Simulation summary

TiSiO4 in I41md, no. 109 by r2SCAN → hole mass (harmonic mean over directions) 1.556 m_e, shear modulus (Hill average) 139.0 GPa, Young's modulus (Hill average) 354.4 GPa, Poisson's ratio (Hill average) 0.275, longitudinal speed of sound in a polycrystal 10.26 km/s, transverse speed of sound in a polycrystal 5.716 km/s
Hf2S3Se in Pm, no. 6 by r2SCAN+rVV10 → hole mass (harmonic mean over directions) 0.345 m_e
Sr2AsBr in I41/amd, no. 141 by SOGGA → hole mass (harmonic mean over directions) 0.464 m_e, shear modulus (Hill average) 21.37 GPa, Young's modulus (Hill average) 52.61 GPa, elastic constant C11 93.72 GPa, elastic constant C12 11.86 GPa, elastic constant C13 11.43 GPa
Yb6O6SeS2 in P-31m, no. 162 by PBEsol → hole mass (harmonic mean over directions) 0.740 m_e, shear modulus (Hill average) 76.08 GPa, Young's modulus (Hill average) 192.6 GPa, highest zone-centre vibration of the computed cell 531.1 cm⁻¹, median energy of the optical transitions 7.295 eV, energy of mixing from Yb2O2Se and Yb2O2S in the P-3m1 structure 5.063 meV/atom
Cs2SeF4Cl2 in I4/m, no. 87 by LDA → hole mass (harmonic mean over directions) 3.509 m_e
BeGeAs2 in I-42d, no. 122 by HSE06 → hole mass (harmonic mean over directions) 0.197 m_e
Ga3AlSeTe5 in Cm, no. 8 by r2SCAN+rVV10 → hole mass (harmonic mean over directions) 0.678 m_e
InGaAl4P6 in P1, no. 1 by TASK → hole mass (harmonic mean over directions) 0.352 m_e
Li2NbO3 in C2/m by r2SCAN → hole mass (harmonic mean over directions) 1.951 m_e
In4Sb4SeS3 in Cm by rev-vdW-DF2 → hole mass (harmonic mean over directions) 0.599 m_e, energy of mixing from InSbSe and InSbS in the Pm structure -1.388 meV/atom
Pt3SeS5 in Cm, no. 8, 2D sheet, 2 layers by r2SCAN+D3(BJ) (remark: doubtful) → hole mass (harmonic mean over directions) 0.713 m_e
MgPdO3 in R-3, no. 148 by TM → hole mass (harmonic mean over directions) 3.383 m_e